First-principles data

r²SCAN on r²SCAN+rVV10 geometries gives free-standing α-Al2O3 in the corundum structure (R-3c, (01-12) slab, thickness = 8 cation layers) (Miller indices for a 4.8 × 4.8 × 13.0 Å cell, 2×2 supercell, unpassivated, 2 Mg_Al + 1 V_O per 97 Å² cell, dopants in the subsurface cation layer) (remark: not checked against measurements; includes a move of the O vacancy to the surface) a solution energy (taking up rock-salt MgO and giving off corundum) of 0.657 eV per Mg and a change in vacuum-level discontinuity on dopant incorporation (surface near the dopants minus remote surface) of -0.19 eV.